| Compound | System | Functional | Remark | I_IR per cell (E ⊥ surface) [km/mol] |
|---|---|---|---|---|
| hydroxylated α-cristobalite SiO₂(101) (single silanols, 4.9 OH/nm²) | band of the Si-O stretch of OH bonded to Si (mixed with the bend of OH bonded to Si; motion of the slab's own bonds; 4 modes per cell) at the reacting site before the step O-H* + GaMe3 → O-GaMe2* + CH4, 1.6 nm² cell | rev-vdW-DF2 | not checked against measurements | 320 |
| pristine Si(001)(2×1) | band of the bend of SiH bonded to three Si (2 modes per cell) at the reacting site after the step SiH3CH3(g) → SiH2CH3* + H* (at the two atoms of one dimer (bare Si and bare Si)), 2.4 nm² cell | DFT-PBEsol | not checked against measurements; the product may have lower forms | 0.1 |